{"formula": "Fe2PdGe", "sg": "P4/mmm", "xc": "DFT (r2SCAN)", "largest atomic moment [μB]": 2.97, "magnetisation [T]": 1.24, "size of the spin polarisation at Fermi level [%]": 31, "lead of parallel spins over the best other order [meV per magnetic atom]": 16}
{"formula": "CsHTe", "sg": "P4/nmm", "xc": "r2SCAN+rVV10", "energy of formation [eV/atom]": -0.7}
{"formula": "CuHg", "sg": "Pm-3m", "xc": "DFT (r2SCAN)", "energy of formation [eV/atom]": 0.2}
{"formula": "NaSn2P2", "sg": "R-3m", "xc": "DFT (PBEsol)", "phonon-limited resistivity at 300 K along the best direction [μΩ cm]": 73.37, "ratio of the highest to the lowest resistivity by direction": 3.40, "phonon-limited resistivity at 77 K by Ziman's formula [μΩ cm]": 20.39, "rise of the phonon-limited resistivity with temperature at 300 K [% per K]": 0.35, "Drude lifetime of the electrons at 300 K [fs]": 6.9, "plasma energy in PBEsol [eV]": 2.73}
{"formula": "monoclinic nickel diphosphide", "xc": "r2SCAN, of the electrons alone, at long wavelengths", "refractive index": 4.670, "birefringence": 0.995}
{"formula": "Sr3Hg11Te2", "sg": "R-3m", "xc": "r2SCAN+rVV10", "highest plasma frequency of any direction [eV]": 5.01, "difference between the highest and the lowest plasma frequency [eV]": 4.48}
{"formula": "Zr3InH", "sg": "Pm-3m", "xc": "DFT (r2SCAN)", "energy of formation [eV/atom]": -0.4}
{"formula": "WMo2O9", "sg": "Amm2", "xc": "r2SCAN+D4", "net moment [μB/atom]": 0.0}